Computed values

We ran SevenNet-l3i5 (machine-learned potential) on monoclinic HfZr₂Ti₃H₆ (space group Pm, No. 6) and found that its shear modulus (Hill average) is 21.98 GPa, its Young's modulus (Hill average) is 62.29 GPa, its highest zone-centre vibration of the computed cell is 1817 cm⁻¹ and its energy of mixing from ZrTiH2 and HfTiH2 in the Pm structure is -1.745 meV/atom. When orthorhombic MgCoF₄ (space group Cmmm, No. 65) is calculated with CHGNet 0.3.0 (machine-learned potential), the shear modulus (Hill average) is 27.68 GPa, the Young's modulus (Hill average) is 73.14 GPa, the Poisson's ratio (Hill average) is 0.321, the longitudinal speed of sound in a polycrystal is 5.299 km/s, the transverse speed of sound in a polycrystal is 2.720 km/s and the elastic Debye temperature is 398.6 K.